Simulation summary

crystal; space group; system; method; remark; result
amorphous gallium-zinc oxide (1:1 Ga:Zn); -; "O atom (neighbours Ga at 1.85 Å (which has 4 O), Ga at 2.00 Å (6 O), Zn at 2.04 Å (4 O), Zn at 2.18 Å (3 O); 2.87 Å from the defect) at an O vacancy (charge 0; the missing O was bonded to 1 Ga and 2 Zn; nearest metals Zn at 1.4 Å, Ga at 1.7 Å, Zn at 1.9 Å, Ga at 3.1 Å and Ga at 3.4 Å), broadening width 1 eV, energies corrected to reproduce the experimental peak in ZnO"; LAK with a full core hole on r2SCAN geometries; "such values missed their lab check; a learned potential made the glass"; "oxygen K-edge photoabsorption onset (defined by σ reaching 0.25 Mb) 532.56 eV; center of gravity of the O K-edge absorption from 528 to 548 eV 538.51 eV; oxygen K-edge absorption peak energy (1st of 2 peaks) 535.2 eV; hν at the 2nd of 2 O K-edge absorption maxima 540.2 eV"
coherent rutile TiO2/SnO2 multilayer with periodic (101) stacking; -; 1 and 3 cation planes in turn, stress-free, space group Pc, the ideal rutile cell's axes, single domain at 0 K and fixed strain; DFT (PBEsol); "the same calculation in r2SCAN+rVV10 missed its lab check; undoped rutile TiO2 comes out much too soft"; "lowest principal static dielectric constant 15.1; second-largest eigenvalue of the total (electronic + ionic) dielectric tensor 22.3; static dielectric constant κ along the highest-permittivity principal axis 29.2"
cubic BAs; F-43m; C on As's site next to interstitial H, charge -1, C3v symmetry, local vibrational mode: the 3rd highest of 7 found about its light atoms, 2-fold degenerate; PBEsol at r2SCAN's lattice; further local modes may be missing; ω_harm (64-site cell, 1 k-point) 880 cm^-1
theta-aluminum(III) oxide; -; nearest-neighbor Ga_Al–Mg_Al pair, charge 0, spin 1/2, on the Al site with 4 O at a mean 1.77 Å and the Al site with 6 O at a mean 1.93 Å, about C1 symmetry, nucleus: O with 3 Al at 1.77 to 1.87 Å, 2.65 Å from the atom with the most spin; DD-PBE0 on HSE06 geometries; HSE06, which gave the structure, may spread the hole too far; "¹⁷O isotropic hyperfine coupling constant -9.62 MHz; anisotropic part b of the ¹⁷O hyperfine interaction (A∥ = a_iso + 2b) -7.37 MHz; C_Q(¹⁷O) 4.01 MHz; Voronoi spin population of the atom 0.039 electrons"
interstitial Hf in amorphous TaB2; -; seeded in the largest open-volume sites and relaxed, site-averaged; PBEsol on r2SCAN geometries; "not checked against measurements; a learned potential made the glass; the glass settled further at some sites"; insertion energy relative to bulk Hf -0.66 eV
H_i close to the Si(110)–SiO2 boundary; -; 4.4 Å from interface 1 in a-SiO2, bonded to 1 O for q = +1 and to 1 Si for q = -1; HSE06 hybrid DFT; "one site in one model; its rebonding leaves an atom further out short of a bond; its depth differs with its charge; this method missed its lab check"; "trap energy E_T − E_V for the +1/-1 transition, referenced to the Si valence band 0.58 eV; E_C − E_t (+1/-1, Si) 0.54 eV; E(+1/-1) − E_V, with E_V of amorphous SiO2 4.12 eV; E_CBM(a-SiO2) − ε(+1/-1) 3.35 eV"
single iridium atom substituted into the platinum lattice 4.6 Å beneath the (111) face; -; -; RPBE on rescaled rev-vdW-DF2 geometries; the same calculation in rev-vdW-DF2 missed its lab check on pure metals; reaction energy ΔE for host + Ir(s) → Ir-substituted host + Pt(s) 0.21 eV
hydroxylated hexagonal La2O3(0001) surface with 10.0 OH/nm²; -; "band of the La-O stretch of O bonded to Hf and three La (mixed with the La-O stretch of OH bonded to three La; the lower in wavenumber of 2 such; one mode per cell) at the reacting site after the step O-H* + O-HfCl3* → (O)2HfCl2* + HCl (earlier: HfCl4 binds at O-H and loses Cl as HCl), A_cell = 1.2 nm²"; r2SCAN+rVV10; "such values missed their lab check in r2SCAN+rVV10; one of several forms of this termination; the product may have lower forms; less sure, as it couples to atoms that were held"; "harmonic normal-mode frequency 300 cm^-1; harmonic frequency with H replaced by D 293 cm^-1"